Calculated properties

We ran rSCAN on ZnIn2SnP4 [I-42m] and found that its computed direct gap Eg,dir is 1.056 eV. We ran MN15-L on ordered In0.5Al0.5N [R-3m] (+3.6% isotropic strain within the (0001) plane) and found that its computed direct gap Eg,dir is 2.094 eV. In the lab, In0.5Al0.5N (alloy, wurtzite, P63mc) shows an optical gap of 2.56 eV (film, sputtered on sapphire, degenerate n-type 10^20-10^21 cm-3, Burstein-Moss shifted). When Mg3ZnO4 [P-6m2] (at 6 GPa) is calculated with GGA-PBEsol, the computed direct gap Eg,dir is 2.789 eV. We ran LMBJ on Ga3As2Sb [Cmc21] and found that its computed direct gap Eg,dir is 0.890 eV.